Calculated properties

[r2SCAN+rVV10] trigonal Ta₂C(0001) on trigonal BaMg₂Sb₂(0001): minimum atom–atom distance between film and substrate = 2.87 Å, dipole-induced potential shift at the interface = 1.90 eV
[r2SCAN+rVV10] cubic LaRh₂(110) on cubic CeO₂(110): minimum atom–atom distance between film and substrate = 2.16 Å, dipole-induced potential shift at the interface = 0.322 eV
[r2SCAN+rVV10] tetragonal In(101) on tetragonal CaHI(001): minimum atom–atom distance between film and substrate = 3.75 Å, dipole-induced potential shift at the interface = 0.235 eV
[r2SCAN+rVV10] Ibam SiSe2(010) on Fd-3m Si(100), fit 2: minimum atom–atom distance between film and substrate = 2.42 Å, dipole-induced potential shift at the interface = -0.490 eV
[r2SCAN+rVV10] hexagonal MgB₂(0001) on tetragonal Cu₂HgSiTe₄(103): minimum atom–atom distance between film and substrate = 2.16 Å, dipole-induced potential shift at the interface = 1.49 eV
[r2SCAN+rVV10] cubic Cr(111) on hexagonal MoS₂(0001): minimum atom–atom distance between film and substrate = 2.23 Å, dipole-induced potential shift at the interface = -1.23 eV
[r2SCAN+rVV10] Immm CsS(101) on I-43d Sc4C3(110): minimum atom–atom distance between film and substrate = 2.43 Å
[r2SCAN+rVV10] trigonal Si₃N₄(101̄0) on tetragonal SnO₂(100): minimum atom–atom distance between film and substrate = 1.63 Å, dipole-induced potential shift at the interface = 2.18 eV
[r2SCAN+rVV10] tetragonal Ba₂Nb₅O₉(001) on cubic MgO(100): minimum atom–atom distance between film and substrate = 2.16 Å, dipole-induced potential shift at the interface = 0.190 eV
[r2SCAN+rVV10] hexagonal Dy(101̄0) on tetragonal Ba₂ZrS₄(001): minimum atom–atom distance between film and substrate = 2.64 Å, dipole-induced potential shift at the interface = 1.21 eV
[r2SCAN+rVV10] hexagonal YGa₂(0001) on tetragonal Ba₂SnO₄(001), fit 2: minimum atom–atom distance between film and substrate = 1.95 Å, dipole-induced potential shift at the interface = 2.93 eV
[r2SCAN+rVV10] Cmcm ZrSi2(010) on P-1 CaGe2O5(10-1), fit 3: minimum atom–atom distance between film and substrate = 2.07 Å, dipole-induced potential shift at the interface = -1.60 eV
[r2SCAN+rVV10] cubic ZrIr₃(100) on hexagonal InN(101̄0): minimum atom–atom distance between film and substrate = 2.08 Å, dipole-induced potential shift at the interface = 0.217 eV
[r2SCAN+rVV10] Im-3m V(110) on Pna21 ZnSiN2(100): minimum atom–atom distance between film and substrate = 2.00 Å, dipole-induced potential shift at the interface = 0.804 eV
[r2SCAN+rVV10] hexagonal Ta₂AlC(0001) on rhombohedral Bi₂Se₃(0001): minimum atom–atom distance between film and substrate = 2.55 Å, dipole-induced potential shift at the interface = 0.133 eV
[r2SCAN+rVV10] cubic ScNi₂(100) on rhombohedral KLaO₂(101̄4): minimum atom–atom distance between film and substrate = 2.02 Å, dipole-induced potential shift at the interface = 2.50 eV